## Ir4Rh4Zn4Al3In in P-42m
HSE06 results
computed energy band gap: 0.00 eV

## (10-11) hexagonal diamond Si surface, 10.3 Å film, hydrogen-capped
TASK results
valence band maximum below the vacuum level: 4.71 eV

## TaMoS3Se in P3m1, no. 156, bismuth-on-selenium substitution (Bi_Se) (next to 3 Ta), 1 in 6
BEEF-vdW results
remark: doubtful: it includes the strain energy of another functional's geometry
substitution energy: 1.74 eV

## IrNi5 in C2/m
r2SCAN results
length of lattice vector a: 7.962 Å
lattice parameter b: 3.569 Å
lattice parameter c: 5.030 Å

## YTaAl in P4/nmm, neutral Al vacancy, 24-atom cell, from the pure elements
BLYP results
remark: doubtful: it includes the strain energy of another functional's geometry
defect formation enthalpy ΔH_f: 2.15 eV

## Cr2Co in I4/mmm, (001) surface, 11.1 Å film
r2SCAN results
electronic DOS in a window of about ±0.2 eV centered on the Fermi energy: 0.960 states/eV per atom

## MgSb4Te7 in P-3m1, no. 164, neutral antimony vacancy (V_Sb) (site 1 of 2), 48-atom cell, from the pure elements
HSE06+D3(BJ) results
remark: doubtful: it includes the strain energy of another functional's geometry
defect formation enthalpy ΔH_f: 2.80 eV

## FePtCu in Imm2, no. 44, neutral iron-on-copper antisite (Fe_Cu), 27-atom cell, from the pure elements
r2SCAN+rVV10 results
remark: doubtful: it includes the strain energy of another functional's geometry
defect formation enthalpy ΔH_f: 0.22 eV